First-principles data

formula & space group & method & result \\
\hline
Cs$_2$AuHCl$_6$ & I4/mmm, No. 139 & r2SCAN+SOC & valence spin splitting 0.00 meV; valence spin splitting coefficient α 0.00 eV Å; conduction spin splitting 0.00 meV; conduction spin splitting coefficient α 0.00 eV Å \\
C5H11ClN4O & P21 & r2SCAN+rVV10 shifted to the HSE06 gap & refractive index at long wavelengths 1.67; electronic permittivity 2.81; refractive index at 589 nm 1.70; birefringence at long wavelengths 0.209; birefringence at 589 nm 0.227; Abbe number 46 \\
Sr$_3$La$_2$N$_4$ & C2/m, No. 12 & r²SCAN & mean Bader basin volume (Sr) 19.5 Å³; mean Bader basin volume (La) 27.1 Å³; mean Bader basin volume (N) 20.5 Å³ \\
Y12Cu6In & Im-3 & r²SCAN & mean Bader charge (Cu) -1.87 e; mean Bader charge (In) -2.65 e \\
RuOF$_2$ & P2$_1$, No. 4 & r2SCAN shifted to the HSE06 gap & refractive index at long wavelengths 2.90; electronic permittivity 8.42; refractive index at 589 nm 3.83; birefringence at long wavelengths 0.747; birefringence at 589 nm 1.188; onset of direct absorption at 1 per μm 1.75 eV \\
YBi$_7$Ti$_6$O$_{24}$ & P1, No. 1 & r2SCAN shifted to the HSE06 gap & onset of direct absorption at 1 per μm 4.29 eV; calculated onset above band gap 0.64 eV; onset of direct absorption at 10 per μm 4.64 eV; direct absorption at 589 nm 0.00 per μm; efficiency of an ideal solar cell 0.5 μm thick by direct absorption 0.0 % \\
BaNi$_3$(CO$_3$)$_4$ & R32, No. 155 & r2SCAN+U & shear modulus 39.5 GPa; Young's modulus 107 GPa; Poisson ratio 0.35; density 4.29 g/cm³; hydrostatic bulk modulus 109 GPa; universal anisotropy index 1.1 \\
Mg$_5$SnBr$_{12}$ & C2/m, No. 12 & r2SCAN+rVV10 & field gradient Vzz (Sn) 1.93 ×10²¹ V/m²; field gradient's asymmetry (Sn) 0.01 \\